DFT results

the gas-phase reaction HfCp2Cl2 + SiH3OSiOSiH3 → Hf(SiCl(OSiH3)2)Cp2Cl (second reactant: a molecular model of a twofold Si, which is a silylene; surface modeled: silica) was studied in PBE0-D3(BJ)//ωB97X-D3(BJ) (remark: not checked against measurements), where its reaction enthalpy at 298 K equals -124.5 kJ/mol.

Within r2SCAN-D4//ωB97X-D3(BJ), the gas-phase reaction MoCl5 + SiF(OSiH3)3 → MoCl4F + SiCl(OSiH3)3 (second reactant: a molecular model of a fluoride; surface modeled: silica) (remark: not checked against measurements) is found to have a reaction enthalpy at 298 K of 34.0 kJ/mol.

Within CCSD(T)//ωB97X-D3(BJ), the homogeneous gas reaction in which SiH₃N(CH₃)₂ and SiH₂I₂ swap ligands to yield SiH₃I and SiH₂IN(CH₃)₂ (remark: not checked against measurements) is found to have a reaction enthalpy at 298 K of -24.5 kJ/mol.

the formation of RhH(CH₃)Cl(PF₃)₂ from RhCl(PF₃)₂ and CH₄ by gas-phase oxidative addition was studied in r2SCAN-D4//ωB97X-D3(BJ) (remark: the same calculation in ωB97M-V missed its lab check on transition metals' reaction enthalpies), where its reaction enthalpy at 298 K equals 28.4 kJ/mol.

Within RPBE//PBE0-D3(BJ), the gas-phase reaction Al(CH3CH(CH2)CH3)Cl2 → Al(CH3CHCH2)Cl2 + CH3 (remark: not checked against measurements) is found to have a reaction enthalpy at 298 K of 279.3 kJ/mol.

the gas-phase oxidative addition Co(CO)3 + H2O → CoH(OH)(CO)3 was studied in r2SCAN-D4//ωB97X-D3(BJ) (remark: the same calculation in ωB97M-V missed its lab check on transition metals' reaction enthalpies), where its reaction enthalpy at 298 K equals 18.5 kJ/mol.

the gas-phase abstraction Ru(cymene)(chd) + H → Ru(cyclo[C(CH(CH2)(CH3))CHCHC(CH3)CHCH])(chd) + H2 (chd: 1,3-cyclohexadiene, cymene: p-cymene) was studied in PW6B95-D3(BJ)//ωB97X-D3(BJ) (remark: the same calculation in ωB97M-V missed its lab check on transition metals' reaction enthalpies), where its reaction enthalpy at 298 K equals -11.1 kJ/mol.

the gas-phase reaction SiH3OCH3 → SiHOCH3 + H2 was studied in r2SCAN-D4//PBE0-D3(BJ) (remark: not checked against measurements), where its reaction enthalpy at 298 K equals 191.3 kJ/mol.

Within ωB97M-V//ωB97X-D3(BJ), the gas-phase protolysis Ga(CH3)3 + HI → Ga(CH3)2I + CH4 is found to have a reaction enthalpy at 298 K of -157.1 kJ/mol, a Gibbs energy of reaction at 100 °C and 1 bar of -154.2 kJ/mol, a Gibbs energy of reaction at 200 °C and 1 bar of -153.5 kJ/mol, a Gibbs energy of reaction at 300 °C and 1 bar of -152.5 kJ/mol and a Gibbs energy of reaction at 400 °C and 1 bar of -151.5 kJ/mol.

the gas-phase reaction ZnMe(OEt) → ZnMe(OH) + C2H4 was studied in r2SCAN-D4//PBE0-D3(BJ) (remark: not checked against measurements), where its reaction enthalpy at 298 K equals 56.3 kJ/mol.

Within ωB97M-V//PBE0-D3(BJ), the gas-phase reaction Zn(OMe)2 → ZnH(OMe) + HCHO (remark: not checked against measurements) is found to have a reaction enthalpy at 298 K of 94.1 kJ/mol, a Gibbs energy of reaction at 298 K and 1 bar of 50 kJ/mol, a Gibbs energy of reaction at 500 K and 1 bar of 19 kJ/mol and a Gibbs energy of reaction at 700 K and 1 bar of -13 kJ/mol.

the gas-phase reaction SnH3(OEt) → SnH2 + EtOH was studied in r2SCAN-D4//PBE0-D3(BJ) (remark: not checked against measurements), where its reaction enthalpy at 298 K equals 104.9 kJ/mol.

the gas-phase reaction WO2Br → WO2 + Br was studied in r2SCAN-D4//PBE0-D3(BJ) (remark: not checked against measurements), where its reaction enthalpy at 298 K equals 418.1 kJ/mol.

Within optB88-vdW//PBE0-D3(BJ), the gas-phase reaction Ru(MeCp)2 → Ru(MeCp) + MeCp (remark: not checked against measurements) is found to have a reaction enthalpy at 298 K of 550.7 kJ/mol.

Within ωB97M(2)//PBE0-D3(BJ), the gas-phase reaction P(OMe)3 + NH3 → P(NH2)(OMe)2 + MeOH (remark: not checked against measurements) is found to have a reaction enthalpy at 298 K of 38.3 kJ/mol.

Within PBE0-D3(BJ)//ωB97X-D3(BJ), the silylation channel of the gas-phase InF₃ + Si₂H₆ reaction leading to In(SiH₃)F₂ + SiH₃F (remark: not checked against measurements) is found to have a reaction enthalpy at 298 K of -141.8 kJ/mol.

the gas-phase protolysis Rh(cod)Cp + HCl → Rh(cod)Cl + CpH (cod: 1,5-cyclooctadiene) was studied in PW6B95-D3(BJ)//ωB97X-D3(BJ) (remark: the same calculation in ωB97M-V missed its lab check on transition metals' reaction enthalpies), where its reaction enthalpy at 298 K equals 74.9 kJ/mol.

the gas-phase reaction GaCl2(NHEt) → GaHCl2 + HN=CHMe was studied in ωB97M-V//PBE0-D3(BJ) (remark: not checked against measurements), where its reaction enthalpy at 298 K equals 121.5 kJ/mol, its Gibbs energy of reaction at 298 K and 1 bar equals 74 kJ/mol, its Gibbs energy of reaction at 500 K and 1 bar equals 40 kJ/mol and its Gibbs energy of reaction at 700 K and 1 bar equals 6 kJ/mol.

Within optB88-vdW//PBE0-D3(BJ), the gas-phase reaction CF3C(O)CCOH → CF3C(O)CCO + H (remark: not checked against measurements) is found to have a reaction enthalpy at 298 K of 263.1 kJ/mol.

Within r2SCAN+rVV10//PBE0-D3(BJ), the gas-phase reaction AlCpCl2 → AlCpCl + Cl (remark: not checked against measurements) is found to have a reaction enthalpy at 298 K of 464.6 kJ/mol.

Within ωB97M-V//PBE0-D3(BJ), the gas-phase reaction VF4 + NH3 → VF3(NH2) + HF (remark: not checked against measurements) is found to have a reaction enthalpy at 298 K of 45.4 kJ/mol, a Gibbs energy of reaction at 298 K and 1 bar of 44 kJ/mol, a Gibbs energy of reaction at 500 K and 1 bar of 43 kJ/mol and a Gibbs energy of reaction at 700 K and 1 bar of 40 kJ/mol.

Within ωB97M-V//PBE0-D3(BJ), the gas-phase reaction Sb(NiPr2)3 → SbH(NiPr2)2 + iPrN=CMe2 (remark: not checked against measurements) is found to have a reaction enthalpy at 298 K of 65.0 kJ/mol, a Gibbs energy of reaction at 298 K and 1 bar of -4 kJ/mol, a Gibbs energy of reaction at 500 K and 1 bar of -51 kJ/mol and a Gibbs energy of reaction at 700 K and 1 bar of -97 kJ/mol.

the gas-phase reaction Mo(NMe2)4 + H2O → Mo(NMe2)3(OH) + HNMe2 was studied in PBE0-D3(BJ) (remark: not checked against measurements), where its reaction enthalpy at 298 K equals -0.6 kJ/mol and its reaction entropy at 298 K and 1 bar equals 41 J/(mol K).

the gas-phase reaction ZnCl(OiPr) → ZnHCl + Me2CO was studied in ωB97M-V//PBE0-D3(BJ) in PySCF (remark: not checked against measurements), where its reaction enthalpy at 298 K equals 66.7 kJ/mol.

Within ωB97M-V//PBE0-D3(BJ), the gas-phase reaction TeH(NMe2) → TeH2 + MeN=CH2 (remark: not checked against measurements) is found to have a reaction enthalpy at 298 K of 40.0 kJ/mol, a Gibbs energy of reaction at 298 K and 1 bar of -7 kJ/mol, a Gibbs energy of reaction at 500 K and 1 bar of -39 kJ/mol and a Gibbs energy of reaction at 700 K and 1 bar of -70 kJ/mol.

Within rev-vdW-DF2//PBE0-D3(BJ), the gas-phase reaction SiO → O + Si (remark: not checked against measurements) is found to have a reaction enthalpy at 298 K of 823.8 kJ/mol.

the gas-phase protolysis RuCl4 + CH3OH → Ru(CH3O)Cl3 + HCl was studied in CCSD(T)//ωB97X-D3(BJ) (remark: the same calculation in ωB97M-V missed its lab check on transition metals' reaction enthalpies; a ground state's spin is unsure), where its reaction enthalpy at 298 K equals 15.5 kJ/mol.

Within CCSD(T)//PBE0-D3(BJ), the gas-phase reaction CHCOH → CHCO + H is found to have a reaction enthalpy at 298 K of 300.4 kJ/mol.

the gas-phase reaction SnH3(SiMe3) → SnH2 + SiHMe3 was studied in r2SCAN-D4//PBE0-D3(BJ) (remark: not checked against measurements), where its reaction enthalpy at 298 K equals 106.4 kJ/mol.

the gas-phase reaction Al(N(CH3)2)3 → Al(N(CH3)2) + CH3N(CH3)N(CH3)CH3 was studied in rev-vdW-DF2//PBE0-D3(BJ) (remark: not checked against measurements), where its reaction enthalpy at 298 K equals 326.3 kJ/mol.

the formation of IrH(SiH₃)Cl(CO)₂ from IrCl(CO)₂ and SiH₄ by gas-phase oxidative addition was studied in r2SCAN-D4//ωB97X-D3(BJ) (remark: the same calculation in ωB97M-V missed its lab check on transition metals' reaction enthalpies), where its reaction enthalpy at 298 K equals -103.0 kJ/mol.

Within CCSD(T)//ωB97X-D3(BJ), the gas-phase addition WOCl4 + H2O → W(OH)2Cl4 (remark: not checked against measurements) is found to have a reaction enthalpy at 298 K of 26.2 kJ/mol.